DFT results

With RPBE//rev-vdW-DF2, we obtain for the reaction RuO(cod)* → RuO* + cod* on Ru(0001) (cod: 1,5-cyclooctadiene) (remark: this method puts whole depositions too far uphill) a reaction energy with each species adsorbed separately of 0.69 eV.

With optB88-vdW//rev-vdW-DF2, we obtain for the reaction CH2* → CH* + H* on Rh(211) (remark: not checked against measurements) a reaction energy with each species adsorbed separately of -0.40 eV.